Relaxed structures from a DFT study of SiCl2OH adsorbed on Si-terminated Mo3Si(110) precovered with 11.8 O per nm²

They can include metastable forms and reference structures, such as a clean host or a free molecule. Learned potentials proposed many of the starting structures, and made any amorphous part.

A slab (Cl2HMo48O17Si25), relaxed in rev-vdW-DF2 with the first 32 atoms held:
93
Lattice="11.9807 0 0 -3.9936 11.2955 0 0 0 22.5" pbc="T T F"
Si 5.99 0 6
Si 9.984 1.412 6
Si 1.997 2.824 6
Si 5.99 4.236 6
Si -1.997 5.648 6
Si 1.997 7.06 6
Si 5.99 8.472 6
Si -1.997 9.884 6
Mo 0.499 0.706 6.865
Mo 3.494 0.706 6.865
Mo -0.499 3.53 6.865
Mo 8.486 3.53 6.865
Mo 4.493 6.354 6.865
Mo 7.488 6.354 6.865
Mo 0.499 9.178 6.865
Mo 3.494 9.178 6.865
Mo 7.987 0.706 7.729
Mo 5.99 2.118 7.729
Mo 3.994 3.53 7.729
Mo 1.997 4.942 7.729
Mo 0 6.354 7.729
Mo -1.997 7.766 7.729
Mo 7.987 9.178 7.729
Mo 5.99 10.589 7.729
Mo 1.498 2.118 8.594
Mo 10.483 2.118 8.594
Mo 6.489 4.942 8.594
Mo 9.485 4.942 8.594
Mo 2.496 7.766 8.594
Mo 5.491 7.766 8.594
Mo -1.498 10.589 8.594
Mo 1.498 10.589 8.594
Si 7.948 7.055 9.449
Si 4.039 9.865 9.421
Si 3.988 1.409 9.485
Si 8.029 2.777 9.491
Si -0.049 4.271 9.492
Si 4.025 5.653 9.5
Si -0.05 8.479 9.465
Si -3.987 11.284 9.473
Mo 9.478 0.632 10.328
Mo 6.522 0.739 10.319
Mo 1.421 6.32 10.331
Mo -1.506 6.433 10.344
Mo -2.551 9.171 10.279
Mo 6.562 9.198 10.316
Mo 5.481 3.466 10.366
Mo 2.525 3.602 10.353
Mo 0.028 2.128 11.03
Mo 1.99 9.173 10.988
Mo 8.016 4.862 11.051
Mo 2.018 0.777 11.225
Mo 3.969 7.722 11.186
Mo 0.016 10.565 11.222
Mo 6.028 6.23 11.346
Mo 10.02 3.457 11.392
Mo 8.546 7.651 12.03
Mo 4.397 10.51 11.99
Mo 4.548 1.995 12.095
Mo 0.51 5.017 12.129
Mo 3.482 5.019 12.092
Mo 7.494 1.96 12.152
Mo -0.678 7.756 12.192
Mo 7.589 10.743 12.258
Si 6.025 8.598 12.645
Si -2.099 9.87 12.682
O 4.693 0.09 13.123
O 2.685 1.667 13.12
O 5.337 5.242 13.119
O 3.353 6.937 13.131
O 9.469 2.26 13.176
Si 1.426 2.736 13.169
O -1.348 4.529 13.169
O 6.811 7.292 13.227
Si 1.958 7.833 13.176
Si 2.073 10.483 13.23
Si 6.712 4.306 13.251
Si 9.201 5.357 13.314
O 7.349 0.237 13.513
Si 10.918 1.525 13.529
O 1.999 4.262 13.516
O 0.676 6.803 13.489
O 5.745 9.961 13.535
O 6.12 2.781 13.565
O -2.286 6.917 13.644
O 0.203 2.375 14.242
O 2.007 9.147 14.242
O 7.952 4.793 14.293
Si 7.982 10.506 14.781
H 8.194 8.386 15.541
O 7.542 9.109 15.52
Cl 10.463 0.582 15.684
Cl -2.2 11.09 15.668

A slab (Cl2HMo48O17Si25), relaxed in rev-vdW-DF2 with the first 32 atoms held:
93
Lattice="11.9807 0 0 -3.9936 11.2955 0 0 0 22.5" pbc="T T F"
Si 5.99 0 6
Si 9.984 1.412 6
Si 1.997 2.824 6
Si 5.99 4.236 6
Si -1.997 5.648 6
Si 1.997 7.06 6
Si 5.99 8.472 6
Si -1.997 9.884 6
Mo 0.499 0.706 6.865
Mo 3.494 0.706 6.865
Mo -0.499 3.53 6.865
Mo 8.486 3.53 6.865
Mo 4.493 6.354 6.865
Mo 7.488 6.354 6.865
Mo 0.499 9.178 6.865
Mo 3.494 9.178 6.865
Mo 7.987 0.706 7.729
Mo 5.99 2.118 7.729
Mo 3.994 3.53 7.729
Mo 1.997 4.942 7.729
Mo 0 6.354 7.729
Mo -1.997 7.766 7.729
Mo 7.987 9.178 7.729
Mo 5.99 10.589 7.729
Mo 1.498 2.118 8.594
Mo 10.483 2.118 8.594
Mo 6.489 4.942 8.594
Mo 9.485 4.942 8.594
Mo 2.496 7.766 8.594
Mo 5.491 7.766 8.594
Mo -1.498 10.589 8.594
Mo 1.498 10.589 8.594
Si 7.947 7.058 9.45
Si 4.041 9.865 9.422
Si 3.988 1.408 9.485
Si 8.029 2.776 9.49
Si -0.048 4.271 9.491
Si 4.025 5.652 9.499
Si -0.05 8.48 9.464
Si -3.987 11.284 9.473
Mo 9.479 0.631 10.329
Mo 6.522 0.737 10.319
Mo 1.421 6.321 10.331
Mo -1.506 6.434 10.341
Mo -2.551 9.173 10.282
Mo 6.563 9.202 10.319
Mo 5.481 3.466 10.366
Mo 2.524 3.601 10.354
Mo 0.028 2.128 11.03
Mo 8.016 4.864 11.048
Mo 1.991 9.173 10.988
Mo 2.018 0.777 11.225
Mo 3.968 7.721 11.183
Mo 0.016 10.565 11.221
Mo 6.028 6.232 11.347
Mo 10.021 3.461 11.385
Mo 8.548 7.649 12.033
Mo 4.399 10.509 11.993
Mo 4.546 1.993 12.096
Mo 7.49 1.964 12.148
Mo 0.512 5.018 12.129
Mo 3.483 5.018 12.092
Mo -0.675 7.754 12.19
Mo 7.591 10.75 12.265
Si 6.031 8.598 12.644
Si -2.098 9.866 12.684
O 4.693 0.09 13.124
O 2.684 1.662 13.126
O 5.336 5.239 13.12
O 3.356 6.938 13.13
O 9.461 2.274 13.155
Si 1.428 2.734 13.166
Si 6.714 4.306 13.25
O -1.345 4.525 13.166
O 6.806 7.279 13.215
Si 1.959 7.833 13.175
Si 2.074 10.482 13.229
Si 9.206 5.356 13.311
O 7.35 0.237 13.512
Si 10.899 1.531 13.545
O 2 4.26 13.514
O 0.679 6.801 13.49
O 6.123 2.782 13.566
O -2.268 6.913 13.627
O 5.741 9.944 13.553
O 0.2 2.379 14.233
O 2.008 9.147 14.242
O 7.956 4.793 14.289
Si 7.936 10.521 14.778
O 7.494 9.112 15.493
Cl 10.376 0.672 15.644
Cl -2.299 11.109 15.762
H 8.128 8.722 16.118

A slab (Cl2HMo48O17Si25), relaxed in rev-vdW-DF2 with the first 32 atoms held:
93
Lattice="11.9807 0 0 -3.9936 11.2955 0 0 0 22.5" pbc="T T F"
Si 5.99 0 6
Si 9.984 1.412 6
Si 1.997 2.824 6
Si 5.99 4.236 6
Si -1.997 5.648 6
Si 1.997 7.06 6
Si 5.99 8.472 6
Si -1.997 9.884 6
Mo 0.499 0.706 6.865
Mo 3.494 0.706 6.865
Mo -0.499 3.53 6.865
Mo 8.486 3.53 6.865
Mo 4.493 6.354 6.865
Mo 7.488 6.354 6.865
Mo 0.499 9.178 6.865
Mo 3.494 9.178 6.865
Mo 7.987 0.706 7.729
Mo 5.99 2.118 7.729
Mo 3.994 3.53 7.729
Mo 1.997 4.942 7.729
Mo 0 6.354 7.729
Mo -1.997 7.766 7.729
Mo 7.987 9.178 7.729
Mo 5.99 10.589 7.729
Mo 1.498 2.118 8.594
Mo 10.483 2.118 8.594
Mo 6.489 4.942 8.594
Mo 9.485 4.942 8.594
Mo 2.496 7.766 8.594
Mo 5.491 7.766 8.594
Mo -1.498 10.589 8.594
Mo 1.498 10.589 8.594
Si 3.992 1.402 9.44
Si -0.045 8.47 9.443
Si 4.041 9.864 9.428
Si 7.983 11.271 9.442
Si 7.995 2.827 9.477
Si -0.033 4.297 9.455
Si 4.025 5.67 9.507
Si 7.946 7.004 9.492
Mo -2.564 9.156 10.245
Mo 6.527 0.727 10.333
Mo 9.48 0.678 10.321
Mo 2.505 3.589 10.325
Mo 1.457 6.327 10.317
Mo 6.505 9.2 10.344
Mo 5.428 3.446 10.412
Mo -1.492 6.412 10.358
Mo 0.074 2.137 10.975
Mo 1.983 9.159 11
Mo 2.021 0.737 11.162
Mo 7.966 4.814 11.218
Mo -0.001 10.542 11.179
Mo 10.065 3.441 11.307
Mo 5.974 6.314 11.394
Mo 3.981 7.781 11.374
Mo 8.467 7.685 11.981
Mo 4.342 10.601 11.976
Mo 7.677 2.003 12.074
Mo 0.556 4.964 12.103
Mo 3.356 5.02 12.079
Mo 4.418 1.931 12.157
Mo -0.602 7.84 12.171
Mo 7.552 10.675 12.186
Si -2.124 9.847 12.669
Si 9.829 5.699 12.772
O 4.629 0.03 13.118
O 2.583 1.545 13.111
O 9.495 2.282 13.117
Si 5.829 3.858 13.05
O 5.174 5.353 13.148
O 3.186 6.847 13.121
O 6.775 7.241 13.115
Si 10.977 1.553 13.219
Si 1.368 2.661 13.196
O 7.463 3.915 13.163
Si 1.867 7.842 13.218
Si 6.269 8.825 13.197
O 4.625 8.856 13.164
O -1.195 4.48 13.256
Si 2.037 10.475 13.262
O 1.965 4.174 13.538
O 0.616 6.784 13.504
O 7.313 0.221 13.557
O -2.107 7.108 13.629
O 5.066 2.717 13.921
O 0.155 2.216 14.259
O 1.927 9.143 14.284
Si 7.485 10.636 14.705
O 6.628 9.07 14.956
H 5.989 8.914 15.682
Cl 10.151 0.488 15.879
Cl -2.822 10.448 15.908

A slab (Cl2HMo48O17Si25), relaxed in rev-vdW-DF2 with the first 32 atoms held:
93
Lattice="11.9807 0 0 -3.9936 11.2955 0 0 0 22.5" pbc="T T F"
Si 5.99 0 6
Si 9.984 1.412 6
Si 1.997 2.824 6
Si 5.99 4.236 6
Si -1.997 5.648 6
Si 1.997 7.06 6
Si 5.99 8.472 6
Si -1.997 9.884 6
Mo 0.499 0.706 6.865
Mo 3.494 0.706 6.865
Mo -0.499 3.53 6.865
Mo 8.486 3.53 6.865
Mo 4.493 6.354 6.865
Mo 7.488 6.354 6.865
Mo 0.499 9.178 6.865
Mo 3.494 9.178 6.865
Mo 7.987 0.706 7.729
Mo 5.99 2.118 7.729
Mo 3.994 3.53 7.729
Mo 1.997 4.942 7.729
Mo 0 6.354 7.729
Mo -1.997 7.766 7.729
Mo 7.987 9.178 7.729
Mo 5.99 10.589 7.729
Mo 1.498 2.118 8.594
Mo 10.483 2.118 8.594
Mo 6.489 4.942 8.594
Mo 9.485 4.942 8.594
Mo 2.496 7.766 8.594
Mo 5.491 7.766 8.594
Mo -1.498 10.589 8.594
Mo 1.498 10.589 8.594
Si 7.934 7.067 9.437
Si 4.025 9.847 9.427
Si 4.002 1.397 9.479
Si 8.001 2.785 9.475
Si -0.026 4.263 9.479
Si 4.018 5.699 9.521
Si -0.049 8.471 9.456
Si -3.987 11.289 9.468
Mo 6.504 0.72 10.329
Mo 9.486 0.676 10.276
Mo 2.525 3.614 10.344
Mo 1.435 6.322 10.347
Mo -1.506 6.383 10.315
Mo -2.53 9.155 10.276
Mo 6.51 9.208 10.337
Mo 5.453 3.48 10.359
Mo 7.97 4.889 11.041
Mo 1.969 9.131 11.016
Mo 2.045 0.723 11.143
Mo 0.035 2.172 11.096
Mo 0.025 10.515 11.34
Mo 9.985 3.558 11.395
Mo 6.005 6.322 11.389
Mo 3.984 7.778 11.364
Mo 4.37 10.582 11.946
Mo 8.511 7.631 11.958
Mo 4.54 2.018 12.107
Mo 7.428 2.038 12.121
Mo 3.453 4.981 12.149
Mo -0.564 7.686 12.122
Mo 0.474 5.069 12.184
Mo 7.559 10.692 12.23
Si 10.17 1.242 12.714
Si -2.255 9.908 12.718
Si 1.791 2.84 12.759
O 4.803 0.152 13.098
O 3.236 6.831 13.135
O 6.798 7.309 13.147
O 4.638 8.857 13.121
O 2.721 1.559 13.188
O -1.377 4.559 13.197
O 5.313 5.299 13.153
Si 1.908 7.822 13.245
Si 6.281 8.874 13.227
O 9.2 2.432 13.273
Si 6.696 4.374 13.254
Si 9.192 5.436 13.304
O -0.785 9.472 13.271
Si 2.125 10.469 13.277
O 7.386 0.219 13.569
O 6.116 2.839 13.566
O 1.979 4.256 13.603
O 0.642 6.779 13.571
O -2.264 6.998 13.572
O 7.935 4.894 14.285
O 2 9.138 14.292
Si 7.639 10.698 14.714
O 6.535 9.281 14.97
H 6.463 8.699 15.755
Cl 10.743 0.869 15.899
Cl -2.724 10.085 15.884

A slab (Mo48O16Si24), relaxed in rev-vdW-DF2 with the first 32 atoms held:
88
Lattice="11.9807 0 0 -3.9936 11.2955 0 0 0 22.5" pbc="T T F"
Si 5.99 0 6
Si 9.984 1.412 6
Si 1.997 2.824 6
Si 5.99 4.236 6
Si -1.997 5.648 6
Si 1.997 7.06 6
Si 5.99 8.472 6
Si -1.997 9.884 6
Mo 0.499 0.706 6.865
Mo 3.494 0.706 6.865
Mo -0.499 3.53 6.865
Mo 8.486 3.53 6.865
Mo 4.493 6.354 6.865
Mo 7.488 6.354 6.865
Mo 0.499 9.178 6.865
Mo 3.494 9.178 6.865
Mo 7.987 0.706 7.729
Mo 5.99 2.118 7.729
Mo 3.994 3.53 7.729
Mo 1.997 4.942 7.729
Mo 0 6.354 7.729
Mo -1.997 7.766 7.729
Mo 7.987 9.178 7.729
Mo 5.99 10.589 7.729
Mo 1.498 2.118 8.594
Mo 10.483 2.118 8.594
Mo 6.489 4.942 8.594
Mo 9.485 4.942 8.594
Mo 2.496 7.766 8.594
Mo 5.491 7.766 8.594
Mo -1.498 10.589 8.594
Mo 1.498 10.589 8.594
Si 4.039 9.871 9.424
Si -3.981 11.278 9.444
Si 3.983 1.399 9.492
Si 8.02 2.787 9.489
Si -0.039 4.291 9.481
Si 3.986 5.667 9.491
Si 7.965 7.072 9.456
Si -0.051 8.483 9.471
Mo 9.468 0.638 10.329
Mo 6.52 0.739 10.326
Mo 1.437 6.325 10.34
Mo -1.504 6.433 10.347
Mo -2.557 9.152 10.295
Mo 6.52 9.181 10.348
Mo 5.471 3.457 10.366
Mo 2.536 3.597 10.36
Mo 0.055 2.146 10.985
Mo 8.016 4.918 11.035
Mo 2.008 9.177 10.992
Mo 2.004 0.749 11.213
Mo 5.987 6.22 11.167
Mo 4.009 7.759 11.249
Mo 0.002 10.542 11.231
Mo 10.01 3.49 11.35
Mo 4.438 10.515 12.016
Mo 4.527 2.008 12.101
Mo 7.477 1.984 12.144
Mo 0.514 4.977 12.117
Mo 3.501 5.017 12.099
Mo 8.483 7.676 12.144
Mo 7.469 10.684 12.095
Mo -0.7 7.75 12.196
Si -2.165 9.895 12.714
Si 6.038 8.528 12.833
O 4.68 0.092 13.124
O 2.65 1.632 13.123
O 5.415 5.378 13.091
O 3.325 6.914 13.142
Si 10.939 1.615 13.206
O 9.413 2.259 13.15
Si 1.375 2.675 13.211
Si 6.732 4.377 13.235
O -1.328 4.492 13.164
Si 1.938 7.823 13.178
Si 2.061 10.48 13.222
Si 9.243 5.355 13.31
O 7.342 0.224 13.514
O 6.125 2.851 13.542
O 1.941 4.205 13.536
O 0.661 6.789 13.478
O 5.937 10.063 13.52
O -2.19 6.899 13.609
O 7.083 7.59 13.65
O 1.99 9.141 14.235
O 0.14 2.194 14.257
O 7.991 4.804 14.28
